Calculated properties

the gas-phase dissociative ionization e⁻ + Ge(tBu)Cl3 → Ge(tBu)Cl2 + Cl⁺ + 2 e⁻ was studied in B2GP-PLYP-D3(BJ)//ωB97X-D3(BJ) (remark: not checked against measurements), where its 0 K thermochemical threshold energy equals 16.88 eV.
Within PBE0-D3(BJ)//ωB97X-D3(BJ), the gas-phase ion-pair formation e⁻ + SnMe3(OiPr) → SnMe2(OiPr)⁺ + CH3⁻ + e⁻ (remark: not checked against measurements) is found to have a 0 K thermochemical threshold energy of 9.28 eV.